DFT results

cubic antiperovskite Li$_3$OCl; HSE06@PBE; computed band gap 6.49 eV
FeCoPt2Pd2Ni2 (space group Pmmm), 1 + 1 superlattice; EAM (force field); shear modulus (Hill average) 56.24 GPa; Young's modulus (Hill average) 154.4 GPa